amorphous InGaZnO4 of low density (5.53 g/cm³), Ga atom (bonded to 4 O; 3.35 Å from the defect) at an O vacancy holding two H (charge 0; as two H on metals; the missing O was bonded to 1 Ga and 2 Zn; nearest metals Zn at 1.7 Å, Ga at 2.2 Å, Zn at 2.6 Å, Zn at 3.3 Å and Ga at 3.7 Å)
functional: HSE06 on r2SCAN geometries
remark: such values missed their lab check; a learned potential made the glass; includes a lasting rearrangement of the glass
C_Q(⁷¹Ga): -13.6 MHz